{"formula": "amorphous GaZnO_x (Ga/Zn = 5/1)", "case": "O atom (bonded to 2 Ga and 1 Zn; 2.42 Å from the defect) (the lower in shift of 2 such) at interstitial H (charge -1; as a hydroxyl; nearest metals Ga at 2.5 Å, Zn at 2.6 Å, Ga at 2.7 Å, Zn at 2.8 Å and Ga at 3.0 Å)", "xc": "DFT-r2SCAN", "remark": "not checked against measurements; a learned potential made the glass; metals trap two of the electrons; without the cell's charged background, about 0.2 eV higher per unit of positive charge; with the core hole its sign may differ", "initial-state contribution to the O 1s binding energy shift from the average over O atoms in the defect-free film [eV]": -0.32, "initial-state oxygen 1s core-electron binding energy minus that of the same atom without the defect [eV]": -0.15}
{"formula": "amorphous In-Ga oxide (In:Ga = 1:5)", "case": "O atom (bonded to 1 In and 2 Ga; 3.68 Å from the defect) at an O vacancy (charge 0; the missing O was bonded to 3 Ga; nearest metals Ga at 1.9 Å, Ga at 2.2 Å, Ga at 2.4 Å, Ga at 2.6 Å and Ga at 3.9 Å)", "xc": "DFT-r2SCAN", "remark": "not checked against measurements; a learned potential made the glass; with the core hole its sign may differ", "initial-state contribution to the O 1s binding energy shift from the average over O atoms in the defect-free film [eV]": -0.25, "initial-state oxygen 1s core-electron binding energy minus that of the same atom without the defect [eV]": 0.21}
{"formula": "amorphous InGaO_x (In/Ga = 1/2)", "case": "O atom (bonded to 1 In and 2 Ga; 2.83 Å from the defect) at an O vacancy holding one H (charge -1; as H on metal; the missing O was bonded to 2 In and 2 Ga; nearest metals In at 1.8 Å, Ga at 2.0 Å, In at 2.1 Å, Ga at 2.5 Å and Ga at 3.7 Å)", "xc": "DFT-r2SCAN", "remark": "not checked against measurements; a learned potential made the glass; metals trap two of the electrons, and in HSE06 such forms are almost never as stable as charge +1; without the cell's charged background, about 0.2 eV higher per unit of positive charge; with the core hole its sign may differ", "initial-state contribution to the O 1s binding energy shift from the average over O atoms in the defect-free film [eV]": -0.68, "initial-state oxygen 1s core-electron binding energy minus that of the same atom without the defect [eV]": -0.01}
{"formula": "a-In–Ga–Zn–O with cation ratio In:Ga:Zn = 2:3:1", "case": "O atom (bonded to 3 Ga; 2.55 Å from the defect) at interstitial H (charge -1; as a hydroxyl; nearest metals Ga at 2.4 Å, Zn at 2.6 Å, In at 2.8 Å, Ga at 3.0 Å and Ga at 3.1 Å)", "xc": "DFT-r2SCAN", "remark": "not checked against measurements; a learned potential made the glass; metals trap two of the electrons, and in HSE06 such forms are almost never as stable as charge +1; includes a lasting rearrangement of the glass; without the cell's charged background, about 0.2 eV higher per unit of positive charge; with the core hole its sign may differ", "initial-state contribution to the O 1s binding energy shift from the average over O atoms in the defect-free film [eV]": -0.20, "initial-state oxygen 1s core-electron binding energy minus that of the same atom without the defect [eV]": -0.75}